Calculated properties

At the DFT-r2SCAN level, GaZn5 (P-6m2) shows a resistivity times mean free path, ρλ (along c) of 9.778 10⁻¹⁶ Ω m². At the DFT-PBEsol level, Ag2BaGe2 (I4/mmm) shows a resistivity times mean free path, ρλ (along c) of 11.13 10⁻¹⁶ Ω m². According to DFT-PBEsol, Au2CaGa3 (P6/mmm) has a resistivity times mean free path, ρλ (along c) of 11.93 10⁻¹⁶ Ω m². According to DFT-PBEsol, KPt2As2 (I4/mmm) has a resistivity times mean free path, ρλ (along c) of 109.6 10⁻¹⁶ Ω m². At the DFT-PBEsol level, GeHfLa (P4/nmm) (remark: doubtful: two programs disagree under PBEsol) shows a resistivity times mean free path, ρλ (along c) of 18.65 10⁻¹⁶ Ω m². At the DFT-r2SCAN level, AgAl4Cu (R-3m) shows a resistivity times mean free path, ρλ (along c) of 10.94 10⁻¹⁶ Ω m². At the r2SCAN+rVV10 level, Al3CuIrNi (P4mm) (remark: doubtful) shows a resistivity times mean free path, ρλ (along c) of 33.52 10⁻¹⁶ Ω m². At the DFT-PBEsol level, GeMoTi (I4/mmm) shows a resistivity times mean free path, ρλ (along c) of 11.50 10⁻¹⁶ Ω m². At the DFT-r2SCAN level, GaMgSc2 (P4/mmm) shows a resistivity times mean free path, ρλ (along c) of 11.64 10⁻¹⁶ Ω m². At the DFT-PBEsol level, Ba2CuSi (R3m) shows a resistivity times mean free path, ρλ (along c) of 29.15 10⁻¹⁶ Ω m² and a Poisson's ratio (Hill average) of 0.302. At the DFT-r2SCAN level, CHf2N2Ti (I4/mmm) shows a resistivity times mean free path, ρλ (along c) of 25.02 10⁻¹⁶ Ω m². According to DFT-r2SCAN, LaPt2ScZn (I-4m2) has a resistivity times mean free path, ρλ (along c) of 18.42 10⁻¹⁶ Ω m². According to DFT-r2SCAN, AlScSi (I4/mmm) (using the ScAlGe cell parameters) has a resistivity times mean free path, ρλ (along c) of 14.75 10⁻¹⁶ Ω m². According to DFT-PBEsol, Sr3InO (Pm-3m) (+2% biaxial strain in the (001) plane) has a resistivity times mean free path, ρλ (along c) of 16.85 10⁻¹⁶ Ω m², an energy relative to the unstrained cell of 1.613 meV/atom and a mean in-plane stress, positive in tension of 0.606 GPa. According to r2SCAN+D3(BJ), AlCaIr2Zr (I-4m2) has a resistivity times mean free path, ρλ (along c) of 15.16 10⁻¹⁶ Ω m². At the DFT-PBEsol level, AuLaSi (I-4m2) (remark: doubtful) shows a resistivity times mean free path, ρλ (along c) of 33.91 10⁻¹⁶ Ω m². At the DFT-r2SCAN level, BaP2Pd2 (P4/mmm) (using the CaPd2P2 cell parameters) shows a resistivity times mean free path, ρλ (along c) of 18.93 10⁻¹⁶ Ω m². According to DFT-PBEsol, AgMg4Ti (P4/mmm) (using the Mg4ScAg cell parameters) has a resistivity times mean free path, ρλ (along c) of 36.56 10⁻¹⁶ Ω m². According to DFT-r2SCAN, YZrInGa (P4mm) (on the lattice of ScZrInGa) has a resistivity times mean free path, ρλ (along c) of 23.42 10⁻¹⁶ Ω m². At the DFT-PBEsol level, ScPt2Sn (I4/mmm) shows a resistivity times mean free path, ρλ (along c) of 9.645 10⁻¹⁶ Ω m². At the DFT-r2SCAN level, La2ZnAgGe2 (P-6m2) shows a resistivity times mean free path, ρλ (along c) of 35.99 10⁻¹⁶ Ω m². According to OFR2, AlB2-type vanadium diboride (P6/mmm) has a resistivity times mean free path, ρλ (along c) of 6.225 10⁻¹⁶ Ω m². According to DFT-PBEsol, CuHfZr4 (P4/mmm) has a resistivity times mean free path, ρλ (along c) of 16.55 10⁻¹⁶ Ω m², a Poisson's ratio (Hill average) of 0.342, a longitudinal speed of sound in a polycrystal of 4.357 km/s, a transverse speed of sound in a polycrystal of 2.135 km/s and an elastic Debye temperature of 261.7 K. According to DFT-PBEsol, SeTi2 (P63/mmc) (using the Hf2Se cell parameters) has a resistivity times mean free path, ρλ (along c) of 90.34 10⁻¹⁶ Ω m². At the DFT-PBEsol level, CdSnZn (P63mc) (using the MgZnSn cell parameters) shows a resistivity times mean free path, ρλ (along c) of 13.72 10⁻¹⁶ Ω m². According to DFT-r2SCAN, AgSc4Zr (P4/mmm) has a resistivity times mean free path, ρλ (along c) of 26.56 10⁻¹⁶ Ω m². At the DFT-PBEsol level, CaY2Pt3 (P4/mmm) (on the lattice of CaSc2Pt3) shows a resistivity times mean free path, ρλ (along c) of 9.885 10⁻¹⁶ Ω m². At the DFT-PBEsol level, Au4BP (P4/mmm) shows a resistivity times mean free path, ρλ (along c) of 8.755 10⁻¹⁶ Ω m². At the DFT-r2SCAN level, LuPtGe3 (I4mm) (on the lattice of LaPtGe3) shows a resistivity times mean free path, ρλ (along c) of 43.18 10⁻¹⁶ Ω m². At the DFT-r2SCAN level, AgCaCu (P4/nmm) (using the CaMgCu cell parameters) shows a resistivity times mean free path, ρλ (along c) of 42.58 10⁻¹⁶ Ω m². According to DFT-r2SCAN, CuMgSr (P4/nmm) has a resistivity times mean free path, ρλ (along c) of 25.07 10⁻¹⁶ Ω m². At the DFT-PBEsol level, PtRh (P4/mmm) shows a resistivity times mean free path, ρλ (along c) of 3.114 10⁻¹⁶ Ω m².